Zr₂Si₂TeSe (P4mm)
functional: r2SCAN+rVV10
formation energy per atom: -1.06 eV per atom

CdTl₃ICl₄ (C2/m)
functional: r2SCAN+rVV10
formation energy per atom: -1.14 eV per atom